r2SCAN on r2SCAN+rVV10 geometries gives a surface O atom (bonded to 2 Zr, and to O of the adsorbate; 0.3 Å below the adsorbate-free surface's top heavy atom) beside adsorbed atomic O on hydroxylated monoclinic ZrO2 (-111) facet with 4.5 μ-OH groups per nm² (coverage 0.75 per nm²) (remark: a bond of the surface opens; less sure, as electrons probably drifted into a level that the hole pulls down) a Bader charge of O (with the core hole, counting its charge) of -0.38 e.
r2SCAN on r2SCAN+rVV10 geometries gives a surface O atom (bonded to 2 Hf, and to C of the adsorbate; 0.1 Å below the adsorbate-free surface's top heavy atom) beside reacted hexafluorobutadiene (turned into C4HF6 (with H from the slab, on Hf and O)) on hydroxylated monoclinic HfO2 (001) facet with 7.6 μ-OH groups per nm² (coverage 0.95 per nm²) (remark: other products may be lower) a Bader charge of O (ground state) of -1.29 e and a Bader charge of O (with the core hole, counting its charge) of -0.75 e.